Computed values

- chalcopyrite CuInSe2 (I-42d), 4 GPa: PBEsol unit-cell parameter a 5.659 angstrom, unit cell dimension c 11.41 angstrom, theoretical density 6.116 g cm⁻³, average nearest-neighbor distance 2.405 angstrom, minimum first-shell distance around Cu 2.348 angstrom, longest Cu bond length in the first coordination shell 2.348 angstrom; vs observed: CuInSe2 (chalcopyrite, I-42d) at ambient pressure: a = 5.789, c = 11.612 Å (298 K), density = 5.77 g/cm³
- KLaNbRuO6 (F-43m), uniaxially strained by -1.5% along [111]: r2SCAN calculated E_gap 0.00 eV
- AlB7N8 (Pmm2), 2 GPa: HSE06@PBE calculated E_gap 3.40 eV
- BaSrTi2O6 (Pmm2), uniaxially strained by +0.75% along [100]: PBEsol total energy per atom referenced to zero strain 0.494 meV/atom, uniaxial normal stress (compression negative) 1.831 GPa
- GaBP2 (P3m1): r2SCAN electron effective mass 0.31 mₑ
- Ba10InAl10Sn (Pmm2): r2SCAN+SOC calculated E_gap 0.00 eV
- InGaZnO4 (R3m), uniaxially strained by +1.5% along [0001]: CHGNet 0.3.0 (machine-learned potential) total energy per atom referenced to zero strain 1.183 meV/atom, uniaxial normal stress (compression negative) 2.059 GPa
- GeSn3Si2N8 (C2), +0.75% biaxial strain parallel to (001): PBEsol unit-cell parameter a 9.834 angstrom, length of lattice vector b 7.192 angstrom, unit cell dimension c 6.810 angstrom, theoretical density 5.693 g cm⁻³, average nearest-neighbor distance 1.819 angstrom, minimum first-shell distance around Sn 2.017 angstrom
- Ti4SiN3 (P63/mmc): PET-OMat-S (machine-learned potential) volume 11.0 Å³ per atom
- Pb2AlNbO6 (Pmm2), (001) biaxial strain, ε_∥ = +1.5%, ε_⊥ = 0: PET-MAD-S 1.6 (machine-learned potential) total energy per atom referenced to zero strain 6.541 meV/atom, average of the two in-plane principal stresses (tension taken as positive) 5.447 GPa
- NiCo2SiGe (P-6m2), -1.5% biaxial strain parallel to (0001): PBE electronic density of states near the Fermi level (within about 0.2 eV) 0.812 states/eV per atom, total energy per atom referenced to zero strain 7.033 meV/atom, average of the two in-plane principal stresses (tension taken as positive) -6.385 GPa
- BaPbF2Br2 (R-3m): SevenNet-0 (machine-learned potential) (remark: without LO-TO splitting) highest phonon wavenumber at q = 0 (without LO–TO splitting) 210 cm-1